First-principles data

Formula	Symmetry	Case	Method	Remark	Result
TaWS2Se2	P-6m2	-	PBE+D3(BJ)	-	volume 19.3 Å3/atom
GeSc₂Se₂Te₂	Imm2	-	DFT (PBE)	doubtful: the gap is so narrow that the bands may be inverted	directionally averaged hole effective mass (harmonic mean) 0.201 m_e
SrAl2ZrO6	R32	at 4 GPa	DFT (PBEsol)	-	(V − V_0)/V_0 -2.047 %
ScCu2InO4	C2/m	-4.5% biaxial strain in the (010) plane, other dimensions held	DFT (PBEsol)	-	strain energy per atom 74.60 meV atom⁻¹; average in-plane stress (tensile positive) -21.50 GPa